Simulation summary

crystal; symmetry; system; theory; remark; result; experiment
La4Ni6Pt2SiGe7; I-42m; -; PBEsol; -; calculated VBM–CBM gap 0.00 eV; -
Mo4NbTaP6; P-6m2, #187; neutral Mo-on-Nb antisite, 48-atom cell, chemical potentials of the pure elements; r2SCAN+SOC; doubtful: it includes the strain energy of another functional's geometry; E_f 0.69 eV; -
Nb4TaC5; R-3m, #166; neutral vacancy on the Nb sublattice (site 1 of 2), supercell size: 40 atoms; r2SCAN; -; "average outward displacement of the defect's nearest neighbors 0.042 angstrom; maximum host-atom displacement Δr_max 0.108 angstrom"; -
Zn5CdS5Se; R3, #146; neutral S-on-Se antisite, supercell size: 48 atoms; HSE06; -; "calculated largest energy gap near the Fermi level 2.927 eV; calculated gap between the highest occupied and lowest unoccupied levels 2.927 eV"; -
Pt2Rh; I4/mmm, #139; neutral vacancy on the Pt sublattice, 27-atom host supercell, Pt-rich regime; HSE06; doubtful: it includes the strain energy of another functional's geometry; E_f 0.92 eV; -
Ti8O15; P-1; -; SevenNet-0 (machine-learned potential); -; formation energy from the elements -3.06 eV/atom; formation enthalpy -7105 kJ/mol (298 K)
Nb2MoWSe8; Pmm2; -; r2SCAN+D3(BJ); -; average nearest-neighbor distance around W (CN = 6) 2.544 angstrom; -
SnNiF6; R-3, #148; -; PBEsol+U; -; largest atomic spin magnetic moment 1.850 Bohr magnetons; -
AlIn2As3 (100); C2, #5; 18.9 Å thin film; r2SCAN+D3(BJ); -; surface formation energy 0.83 J m-2; -
CoFe3Mn2; P3m1, #156; Ru substitutional on Co, 1-in-6 replacement; HSE06; -; "average DOS within approximately ±0.4 eV of the Fermi level 0.282 states/eV per atom; near-E_F spin polarization -17.18 %; total magnetization of the cell 101.3 Bohr magnetons; largest atomic spin magnetic moment 3.585 Bohr magnetons"; -
GaZnIrTi; F-43m, #216; Cd substitutional on Ga, 1-in-8 replacement; r2SCAN; -; ΔE_sub 1.11 eV; -
Co4Fe2CGe2; I4/mmm, #139; -; PBEsol; -; bulk elastic modulus 260 GPa; -
NiMgP; P63/mmc, #194; Te substitutional on P, 1-in-8 replacement; TPSS; doubtful: it includes the strain energy of another functional's geometry; ΔE_sub 1.03 eV; -
Zr5Te6; P-3m1, #164; -; r2SCAN+SOC; doubtful: it includes the strain energy of another functional's geometry; formation energy from the elements -1.03 eV/atom; -
AuCu2SiS4; I-42m; (100) surface, 13.4 Å film; r2SCAN; -; surface formation energy 0.51 J m-2; -
BaCN2; R-3c, #167; B substitutional on C, 1-in-12 replacement; HSE06; -; ΔE_sub 1.16 eV; -
Zn6AuIr5; Immm, #71; neutral vacancy on the Ir sublattice (site 1 of 3), supercell size: 24 atoms; r2SCAN; -; "average outward displacement of the defect's nearest neighbors -0.092 angstrom; maximum host-atom displacement Δr_max 0.139 angstrom"; -
Au4PtY5; P4/mmm, #123; -; MS-PBEl; -; average DOS within approximately ±0.2 eV of the Fermi level 0.556 states/eV per atom; -
Ni4Mo; I4/m, #87; -; HISS; -; average DOS within approximately ±0.4 eV of the Fermi level 0.521 states/eV per atom; -
CaC4O4 (110); I41/amd, #141; 4.9 Å thin film; PBEsol+D3(BJ); -; ionization energy 6.55 eV; -
zinc blende ZnS; -; Re substitutional on Zn, 1-in-16 replacement; r2SCAN; -; "total magnetization of the cell 1 Bohr magnetons; largest atomic spin magnetic moment 0.599 Bohr magnetons"; -
Al2Pd8Hf (010); Immm, #71; 10.3 Å thin film; r2SCAN; -; workfunction 4.52 eV; -
V9Ir; C2/m; -; SevenNet-0 (machine-learned potential); -; formation energy from the elements -0.20 eV/atom; -
Al5RhZr; P4/mmm, #123; neutral Rh-on-Zr antisite, supercell size: 28 atoms; PBEsol; -; average DOS within approximately ±0.4 eV of the Fermi level 0.313 states/eV per atom; -
Cd2Hg3ZnSe6; P3m1; neutral Se-on-Hg antisite (site 3 of 3), 36-atom cell, from the pure elements; r2SCAN; -; E_f 1.72 eV; -
gamma′-AlNi3; -; Nb substitutional on Al, 1-in-8 replacement; PET-OMat-S (machine-learned potential); -; ΔE_sub 0.24 eV; -
Cu3AgIn3Sn; Pmm2; -; optB88-vdW; -; calculated VBM–CBM gap 0.00 eV; -
CrMo2VN4; P-6m2, #187; -; MACE-MPA-0 (machine-learned potential); -; "elastic stiffness c44 166.8 GPa; Poisson's ratio ν_H in the Hill approximation 0.293; longitudinal sound speed in the polycrystalline material 8.939 km s⁻¹; shear sound speed (polycrystalline) 4.838 km s⁻¹; Debye temperature from elastic wave velocities 764.5 K"; -
PdZrSc2; P4/mmm, #123; -; HSE06; -; calculated VBM–CBM gap 0.00 eV; -
SrPd2Ga; P63/mmc; (10-10) surface, 3.8 Å film; r2SCAN+SOC; -; calculated VBM–CBM gap 0.00 eV; -
Ag3Br2Cl3; Cm, #8; -; r2SCAN; -; calculated VBM–CBM gap 0.00 eV; -
Pb3MgS3Se (010); Cm, #8; 8.2 Å thin film; HSE06; -; "mean nearest-neighbour distance 2.611 angstrom; film thickness measured between the outermost atomic centers 7.063 angstrom; shortest interatomic distance 2.473 angstrom"; -